DFT results

Formula  Symmetry  Case  Method  Result
Al7PAs6  R3m  +1% biaxial strain in the (0001) plane  DFT-PBEsol  harmonic mean of the directional hole effective masses 0.267 m0; elastic strain energy 2.186 meV/atom; average of the two in-plane principal stresses (tension taken as positive) 1.575 GPa
V₆OsCo  Pm-3  -  SevenNet-l3i5 (machine-learned potential)  bulk modulus 247 GPa